## AlInGaBAs4 [Pm]
MS1 results
energy of mixing from In2GaBAs4 and Al2GaBAs4 in the Pmm2 structure: 3.656 meV/atom